crystal; space group; system; method; remark; result
CsCuSe; P6_3/mmc, no. 194; in the unit cell of TlCuSe; DFT (PBEsol); doubtful; Poisson's ratio (Voigt–Reuss–Hill average) 0.316
elemental chlorine; Pbca, no. 61; -; HSE06+D3; -; "calculated lowest direct bandgap 4.129 eV; hole eff. mass (directional harmonic avg.) 3.955 m0"